Computed values

compound  space group  case  theory  result  experimental value
spinel sodium molybdate  -  +0.75% biaxial strain in the (111) plane  PBE0@PBE  calculated band gap 6.89 eV  unstrained Na2MoO4 (Fd-3m): optical gap = 4.57 eV (absorption edge from [F(R)hv]^2 plot, UV-Vis diffuse reflectance)
Ge4SSe3  Pm  -0.5% uniaxial strain along [001]  DFT-LDA  volume 21.0 Å3/atom  -